Simulation summary

Calculations on the rupture of the Si–N linkage upon HF2⁻ attack on Si(NH2)3–NH2 (a molecular model of silicon nitride) in aqueous media (6 additional explicit water molecules, 1 M etchant, associative pathway, not the lowest path found) with r2SCAN-D4/SMD//B3LYP-D4 (remark: this method missed its lab check; ωB97M-V's Si-N barriers are far below those from measured etch rates) yield an effective activation Gibbs energy at 25 °C (maximum rise above the lowest preceding minimum, reactants included) of 26.4 kJ/mol.

With PBEsol on rescaled r2SCAN geometries, we obtain for a neutral Ti vacancy (V_{Ti}) in TiTaN2 [I4_1/amd] (Ti chemical potential set to that of the pure element) (remark: not checked against measurements; the real crystal is probably full of vacancies, unlike this ideal one) a ΔE_f of 2.03 eV.

Calculations on gaseous P(SH)3 (name: tris(sulfanyl)phosphine) with G0W0@ωB97X-D3(BJ)//ωB97X-D3(BJ) yield a vertical ionization energy from occupied level 7 (counted from the HOMO, degenerate levels as one) of 18.4 eV.

With rev-vdW-DF2//r2SCAN+rVV10, we obtain for the etch step H(g) → H (on the site's own Ge), with the surface's Ge-Si and Ge-Cl parted, and Si-Cl formed (the first reaction of H• near the Ge-Si back bond of (*Si)GeCl3; once the site has reacted with 2 Cl2) on Si0.5Ge0.5(100)(2×1) with one Cl per dimer atom (initial Ge site coordination: 3 Cl at 2.17/2.17/2.17 Å + 1 Si at 2.52 Å, A_cell = 1.22 nm²) (remark: not checked against measurements; includes the strain of a crowded layer; one random arrangement of the alloy) a binding energy of the reactant on the surface before reaction (negative if bound) of -0.06 eV.

With r2SCAN ΔSCF on r2SCAN+rVV10 geometries, we obtain for an N atom (in C2H8NOTi; bonded to H, 2 C and Ti; donating an H bond to O) of the adsorbed product of the step (O)2Ti(NMe2)2* + H2O → (O)2Ti(NMe2)(OH)* + HNMe2 (earlier: Ti(NMe2)4 binds at O-H and loses NMe2 as HNMe2, then the grafted group loses NMe2 as HNMe2 to another O-H) on hydroxylated anatase TiO2(001), with 4.7 terminal OH per nm² (coverage 0.78 per nm²) (remark: its lab check passed, but had no case like this; the real surface's full reconstruction is left out; one NMe2 had taken a further hydrogen beforehand, which the equation doesn't show; the product may have lower forms) a N 1s core ionization energy (relative to the vacuum level of the surface with no adsorbate, calibrated using one experimental peak) of 406.03 eV.

Calculations on a Si atom (bonded to H and 3 Cl, and to O of the surface) of intact adsorbed SiHCl3 on clean (100)-oriented MgO surface (adsorption density 0.71 nm⁻²) with HSE06 ΔSCF on r2SCAN+rVV10 geometries (remark: not checked against measurements; a bond of the surface opens) yield a Si 2p3/2 CLS (ref. Si bonded to H and 3 Cl in SiHCl3 gas) of -2.43 eV.

Calculations on the reaction Zr* + 4 F* + 4 SiH4(g) → Zr vacancy + ZrH4(g) + 4 SiH3F(g) at a top Zr atom (originally bonded to 6 F; already out on the surface, 6.4 Å from its lattice site) on fluorine-terminated m-ZrO2(-111) with a F surface density of 18.0 nm⁻² (1.33 nm² supercell with the surface rebuilt) with HSE06-D3(BJ)//r2SCAN+rVV10 (remark: r2SCAN+rVV10 missed its lab check on which materials etch; the surface has many rebuilt forms, and lower ones may exist; the surface is metastable, as it has a lower form) yield an overall reaction energy per atom removed of 7.40 eV.

Calculations on the V_C–B complex in WC (tungsten carbide) [P-6m2] (6 W and 2 C around B, counting C vacancy formation relative to pure C, B chemical potential set by its α-rhombohedral phase) with RPBE on rescaled r2SCAN geometries (remark: not checked against measurements) yield a heat of solution without zero-point correction of 0.68 eV.